Within transition-state theory on rev-vdW-DF2//r²SCAN+rVV10, the reaction [C6H6N]* + MoO2Cl2 → Cl* + [C6H6N]MoO2Cl at a full inhibitor layer of aniline (bound by aniline + NH2* → C6H6N* + NH3; 3.8 per nm²), less one molecule per cell, on aminated m-HfO₂(001) with 3.8 bridging NH₂/nm² and 3.8 bridging OH/nm² (1.06 nm² cell, gas at 10 Pa) (remark: not checked against measurements; in the adsorbed product the ligand only bridges to the surface; no saddle was found; the products lie above the transition state; the slab has a lower form; with estimated vibrations) is found to have a log10 of net reaction events per site per second at 250 °C, disregarding competing reactions of 1.1, a log10 of net reaction events per site per second at 400 °C, disregarding competing reactions of 1.9 and a log10 of net reaction events per site per second at 550 °C, disregarding competing reactions of 2.5.